hydroxylated (101) face of α-cristobalite SiO2 with 4.9 OH nm⁻² present as single silanols, band of the O-H stretch of OH bonded to Hf (the higher in wavenumber of 2 such; one mode per cell) at the reacting site after the step Hf-O-H* + SiCl4 → Hf-O-SiCl3* + HCl (earlier: HfCl4 binds at O-H and loses Cl as HCl, then H2O replaces the grafted group's Cl with OH, releasing HCl (three times)), A_cell = 1.6 nm² / GGA-PBEsol (remark: not checked against measurements; a dipole slope is far from the other methods'; the product may have lower forms; rough, from few k-points) / infrared intensity (per cell, summed over both in-plane directions): 170 km/mol
hydrogen-terminated Si(001) 2×1 surface, band of the rock of SiH2 bonded to two Si (the higher in wavenumber of 2 such; one mode per cell) at the reacting site before the step H* + H* → H2(g) (with both atoms from the first of two neighbouring top atoms that aren't dimerised (SiH-H and SiH-H); each site atom also has an outer H), A_cell = 2.4 nm² / rev-vdW-DF2 (remark: not checked against measurements; less sure, as it couples to atoms that were held) / infrared intensity (per cell, field normal to the surface): 0.1 km/mol
NH2/NH-terminated β-Si3N4(0001) (6.0 NH2 nm⁻², 6.0 NH nm⁻²), band of the wag of NH2 bonded to two Si (one mode per cell) at the reacting site before the step N-MoCl4* + NH3 → N-MoCl3(NH2)* + HCl (earlier: MoCl5 binds at N-H and loses Cl as HCl; one surface proton had also moved), A_cell = 1.5 nm² / GGA-PBEsol (remark: not checked against measurements) / infrared intensity (per cell, field normal to the surface): 10 km/mol
hydroxylated alpha-Al2O3 (0001) carrying 15.3 × 10¹⁴ bridging OH/cm², band of the bend of CH bonded to two C and Hf (the 5th highest in wavenumber of 8 such; 2 modes per cell) at the reacting site after the step O-H* + Hf(MeCp)2Me(OMe) → O-Hf(MeCp)2(OMe)* + CH4, A_cell = 1.4 nm² / GGA-PBEsol (remark: not checked against measurements; the product may have lower forms; rough, from few k-points) / infrared intensity (per cell, summed over both in-plane directions): 12 km/mol